Calculated properties

Crystal  Symmetry  Method  Cell volume per atom [Å³/atom]
AgIn3As2Se2  P-4m2  DFT (LDA)  26.8